DFT results

According to r²SCAN, N12P6SZn4 (I-43m, #217) has a volume of 11.9 Å³/atom.
At the r²SCAN level, the zirconium titanium boride ZrTi3B8 (P6/mmm, #191) shows a volume of 8.9 Å³/atom.
At the r²SCAN level, the barium lead titanium oxide BaPbTi2O6 (Amm2, #38) shows a volume of 12.8 Å³/atom.
According to r²SCAN, MnP5Si3 (P1, #1) has a volume of 15.9 Å³/atom.
According to r²SCAN, Br2HfO (Immm, #71) has a volume of 25.8 Å³/atom.
At the r²SCAN level, Hf3Ni3ScTe8Tl (P3m1, #156) shows a volume of 28.2 Å³/atom.
At the r²SCAN level, NiGa2 intermetallic (Cmcm, #63) shows a volume of 14.5 Å³/atom.
According to r2SCAN+U, the copper gallium vanadium oxide Cu3Ga2VO6 (P63/mcm, #193) has a volume of 11.1 Å³/atom.